Computed values

With PET-OMat-S (machine-learned potential), we obtain for ordered SrMg₀.₅Zn₀.₅ [#123] a GH of 13.68 GPa, an isotropic Young's modulus in the Voigt–Reuss–Hill (VRH) scheme of 33.99 GPa, a C11 of 36.16 GPa, a C12 of 13.83 GPa, a C13 of 16.54 GPa and a C33 of 31.65 GPa.